Calculations on an O atom (bonded to 3 In and 1 Zn; 2.89 Å from the defect) at an O vacancy (charge +2; the missing O was bonded to 2 In and 2 Zn; nearest metals In at 2.4 Å, Zn at 2.4 Å, In at 2.4 Å, Zn at 2.5 Å and Zn at 3.2 Å) in amorphous InGaZnO₄ generated with a cooling rate of 270 K/ps with HSE06 on r2SCAN geometries (remark: such values missed their lab check; a learned potential made the glass) yield a ¹⁷O NMR quadrupolar coupling parameter C_Q of 3.74 MHz.